V_O defect in amorphous In-Sn oxide, In/Sn = 5/1 was studied in HSE06 (remark: a learned potential made the glass; not checked against measurements), where its standard deviation over sites of the lowest single-hop vacancy migration barrier, charge +2 equals 0.42 eV.
Within HSE06, Cl_i in a-In-Ga-Zn-O (In:Ga:Zn = 3:2:1) (remark: a learned potential made the glass; not checked against measurements; a lower hop is often missed; one hop doesn't show how mobile it is) is found to have a SD of the lowest hop barrier over sites, Cl hopping at charge -1 of 0.60 eV.
O interstitial in an amorphous In-Ga mixed oxide (In:Ga = 3:1 by moles of metal) was studied in HSE06 (relaxed in HSE06) (remark: a learned potential made the glass; not checked against measurements; it may sooner change its charge at some sites; a lower hop is often missed), where its standard deviation over sites of the lowest single-hop barrier (charge -2, the spare oxide ion moves on) equals 0.33 eV.